DFT results

orthorhombic PdF₄(100)/hexagonal MoTe₂(0001) interface
functional: r²SCAN+rVV10 with HSE06 band edges
valence-band edge of PdF₄ above that of MoTe₂: -1.66 eV
conduction-band edge of PdF₄ above that of MoTe₂: 0.0902 eV

perovskite LaLuO₃(001)/cubic ScNiSb(110) interface
functional: r²SCAN+rVV10 with HSE06 band edges
valence-band edge of LaLuO₃ above that of ScNiSb: -3.00 eV
conduction-band edge of LaLuO₃ above that of ScNiSb: 3.19 eV

I-42d AgInTe2(001) on P21/c ZrO2(11-1)
functional: r²SCAN+rVV10 with HSE06 band edges
valence-band edge of AgInTe₂ above that of ZrO₂: 2.82 eV
conduction-band edge of AgInTe₂ above that of ZrO₂: -1.59 eV

tetragonal SnF₄(001)/α-Ge₃N₄(101̄0) interface
functional: r²SCAN+rVV10 with HSE06 band edges
valence-band edge of SnF₄ above that of Ge₃N₄: -3.35 eV
conduction-band edge of SnF₄ above that of Ge₃N₄: -1.63 eV